With DFT (r2SCAN), we obtain for Ag6 F12 Ti1 (R3̄, #148) a phonon free energy Fph(50 K) of 35 meV per atom, a phonon free energy Fph(100 K) of 29 meV per atom, a phonon free energy Fph(200 K) of 8 meV per atom, a phonon free energy Fph(298 K) of -24 meV per atom, a phonon free energy Fph(600 K) of -163 meV per atom and a phonon free energy Fph(1000 K) of -406 meV per atom.

With DFT (r2SCAN), we obtain for Ta2FePtSn2 (I-42d) (at 600 K) a 100 × F_cubic/F_harmonic at classical thermal displacements of 17, a percentage contribution of four-phonon processes to the scattering of heat-carrying phonons of 5 and an off-diagonal contribution to lattice thermal conductivity in percent of 4.

With HSE06 with spin–orbit coupling, we obtain for holes in CLYC (CLYC) a (PF/τ)_max (300 K) of 26 ×10¹⁰ W/(m K² s), a (PF/τ)_max (600 K) of 43 ×10¹⁰ W/(m K² s) and a (PF/τ)_max (900 K) of 52 ×10¹⁰ W/(m K² s).

Calculations on holes in Al1 Ga1 Mg1 Se3 Te1 (P1, #1) with HSE06 with spin–orbit coupling yield a thermoelectric power at 600 K and a carrier density of 1e+18 cm⁻³ of 704 uV/K, a thermoelectric power at 600 K and a carrier density of 1e+19 cm⁻³ of 506 uV/K, a thermoelectric power at 600 K and a carrier density of 1e+20 cm⁻³ of 313 uV/K and a thermoelectric power at 600 K and a carrier density of 1e+21 cm⁻³ of 137 uV/K.

Calculations on Ba1 O3 Sn2 (Cmcm, #63) (T = 300 K) with DFT (r2SCAN) yield a phonon frequency below which 50% of the heat is carried for a grain size of 100 nm of 55 cm-1 and a phonon frequency below which 90% of the heat is carried for a grain size of 100 nm of 438 cm-1.

Calculations on Ag1 Ga5 S4 Se4 (P4̄2m, #111) with DFT (r2SCAN) yield a phonon free energy Fph(50 K) of 34 meV per atom, a phonon free energy Fph(100 K) of 30 meV per atom, a phonon free energy Fph(200 K) of 10 meV per atom, a phonon free energy Fph(298 K) of -19 meV per atom, a phonon free energy Fph(600 K) of -152 meV per atom and a phonon free energy Fph(1000 K) of -388 meV per atom.

With DFT (r2SCAN), we obtain for Mg3GeTe4 (I-42m) (remark: signs depend on the cell's orientation) a SHG coefficient d14 of 4.85 pm/V.

With DFT (r2SCAN), we obtain for Hg2 In2 Sr1 (I4/mmm, #139) an a-axis resistivity at 300 K of 18 μΩ cm and a ρ (I ∥ c) at 300 K of 27 μΩ cm.